{"compound": "Al₇ScN₈", "space_group": "Cm, #8", "system": "Cl interstitial, an ordered alloy", "method": "r2SCAN with HSE06 band edges", "remark": "a lower state may be missing; not converged with the cell's size; an unsure finite-size correction; the host's gap may be too narrow; the guest may have taken a host atom's site", "transition level above valence band (+3/+2) [eV]": 0.83, "transition level below conduction band (+3/+2) [eV]": 4.51}
{"compound": "Zr-on-Cl defect in suspended monolayer β-ZrNCl", "method": "HSE06", "remark": "a shallow level, mostly set by the cell's size; depends on the cell's size; such values missed their lab check", "transition level above valence band (+1/0) [eV]": 2.54, "transition level below conduction band (+1/0) [eV]": 0.35, "transition level relative to the vacuum level (+1/0) [eV]": -4.89}